Computed values

We ran HSE06 on Ba4O3 [P-43m, no. 215] ((111) in-plane biaxial strain of +3.6%, no out-of-plane cell relaxation) (remark: without LO-TO splitting) and found that its maximum zone-center phonon frequency (no LO-TO splitting) is 302 cm⁻¹. We ran GW (G₀W₀@PBEsol) on B2 MnRh ((110) in-plane biaxial strain of +2.4%) and found that its near-Fermi-level density of states (DOS, window half-width ≈ 0.2 eV) is 0.882 states/eV per atom and its spin polarization near E_F is 78.61 %. When Fr2RbH3 [I4/mmm, no. 139] is calculated with r2SCAN, the lowest zone-center optical phonon frequency (negative if imaginary) is 23.66 cm⁻¹, the mean electronic dielectric constant ε_∞ is 3.028, the directionally averaged long-wavelength refractive index is 1.740 and the n_e − n_o is -0.012. We ran PET-OMat-S (machine-learned potential) on CrMn2Ni [P4/mmm, no. 123] and found that its average volume per atom is 12.2 Å^3/atom. When TiPd [Pmma] (on the lattice of TiAg) is calculated with PET-OMat-S (machine-learned potential), the lowest zone-center optical phonon frequency (negative if imaginary) is 68.28 cm⁻¹. We ran PET-OMAD-S (machine-learned potential) on PbSi6C7 [I-4m2] and found that its K_0 is 193 GPa. We ran PBEsol on HfTaGa [P4/nmm, no. 129] and found that its highest Γ-point phonon frequency of the simulation cell is 229.9 cm⁻¹. We ran PBEsol on Lu2O3 [C2/m, no. 12] and found that its theoretical lowest direct bandgap is 3.737 eV. Measurements on Lu2O3 (cubic, Ia-3) find a band gap of 5.8 eV. When ZrGe [Cmcm] is calculated with SCAN, the near-Fermi-level density of states (DOS, window half-width ≈ 0.2 eV) is 0.311 states/eV per atom and the average electron speed at the Fermi level is 4.617 10⁵ m/s. When LiAgGa2Te4 [I-4, no. 82] is calculated with LDA, the theoretical band-gap energy is 1.09 eV. When CaNb2O6 [C2/m] (+1% biaxial strain in the (001) plane) is calculated with r2SCAN+D3(BJ)-ATM, the theoretical band-gap energy is 4.14 eV. We ran r2SCAN on CdGa4P4Se [R3m, no. 160] (-0.5% axial strain in the [0001] direction) and found that its strain energy E_s is 0.262 meV per atom and its axial stress under uniaxial loading (tensile positive) is -0.775 GPa. When RbLiI2 [Cmcm, no. 63] is calculated with r2SCAN, the mean electronic dielectric constant ε_∞ is 2.901 and the directionally averaged long-wavelength refractive index is 1.703. When YTeBr [Pmmn, no. 59] ((001) in-plane biaxial strain of +1%) is calculated with r2SCAN+D3(BJ), the lowest zone-center optical phonon frequency (negative if imaginary) is 50.72 cm⁻¹. We ran HSE06+D3(BJ) on SnPt2Se6 [P-3m1] (+0.5% biaxial strain in the (0001) plane) and found that its near-Fermi-level density of states (DOS, window half-width ≈ 0.2 eV) is 0.083 states/eV per atom, its strain energy E_s is 0.629 meV per atom and its avg. in-plane stress (+ = tension) is 0.908 GPa. We ran PBEsol on K2TeBr4 [I4/mmm, no. 139] and found that its average volume per atom is 35.1 Å^3/atom.